Computed values

[r2SCAN] Si, doped with 10^20 cm⁻³ Ga, grown at 950 °C: log10 of the p-type carrier density in 1/cm³ = 20.00, log10(compensating charge concentration [cm^-3]) = 12.14, log10 dopant solubility [cm^-3] = 20.18, μ − μ_sat = -0.0856 eV
[r2SCAN meta-GGA] Os3Zr2LiSi3 (Amm2, #38): volume = 15.1 Å^3/atom